## PbZrO3 (001) (Pbam)/GaAs (110) (F-43m)
r2SCAN+rVV10 with HSE06 band edges results
valence offset (film less substrate): -2.43 eV
conduction offset (film less substrate): -0.197 eV

## LiZnP (110) (F-43m)/InP (100) (F-43m), lattice match 2
r2SCAN+rVV10 with HSE06 band edges results
valence offset (film less substrate): 0.112 eV
conduction offset (film less substrate): 0.582 eV

## KMgF3 (110) (Pm-3m)/CuGaSe2 (101) (I-42d), lattice match 2
r2SCAN+rVV10 with HSE06 band edges results
valence offset (film less substrate): -5.56 eV
conduction offset (film less substrate): 2.88 eV

## P4/nmm PaAs2(001) on Im-3m Mo(110)
r2SCAN+rVV10 results
work of separation: 3.11 J/m²
shortest distance across: 2.50 Å
contact potential: -0.109 eV

## Pn-3m SiC2N4(100) on R-3m RbLuS2(0001)
r2SCAN+rVV10 with HSE06 band edges results
valence offset (film less substrate): -3.34 eV
conduction offset (film less substrate): -1.01 eV

## amorphous Al2O3 with an AgPb overlayer
r²SCAN results
remark: a learned potential made the glass; this method failed a lab check: effective work function on HfO₂
effective work function: 4.04 eV

## SrSnxTi1−xO3 (x = 0.25)–SrTiO3 heterointerface, pseudomorphic on SrSn0.25Ti0.75O3(001)
a dielectric-dependent hybrid with spin–orbit coupling results
hole barrier from the first layer into the second: -0.320 eV
calculated first layer's gap: 3.76 eV
calculated second layer's gap: 3.43 eV

## β-(AlxGa1−x)2O3 (x = 0.125)–β-Al0.75In0.5Ga0.75O3 heterointerface, pseudomorphic on β-Al1.25In0.5Ga0.25O3(010)
a dielectric-dependent hybrid with spin–orbit coupling results
remark: this method failed a lab check: barrier for holes
hole barrier from the first layer into the second: -0.00127 eV

## BiNbO4 (010) (Pnna)/BiGaO3 (001) (Pcca)
r2SCAN+rVV10 results
work of separation: 0.619 J/m²
shortest distance across: 2.59 Å
interface dipole: -1.90 eV

## MgO (100) (Fm-3m)/MgF2 (100) (P42/mnm)
r2SCAN+rVV10 with HSE06 band edges results
valence offset (film less substrate): 4.53 eV
conduction offset (film less substrate): 1.59 eV

## TiO2 (110) (P42/mnm)/Th3N4 (0001) (R-3m)
r2SCAN+rVV10 with HSE06 band edges results
valence offset (film less substrate): -2.15 eV
conduction offset (film less substrate): -1.01 eV

## Ni (111) (Fm-3m)/NiAl (111) (Pm-3m), lattice match 3
r2SCAN+rVV10 results
work of separation: 3.85 J/m²
shortest distance across: 2.34 Å
contact potential: 0.768 eV